Calculated properties

formula & space group & functional & ΔHf [eV/atom] \\
\hline
Mg3MnFe2 & Fd-3m, no. 227 & DFT-PBE & 0.1 \\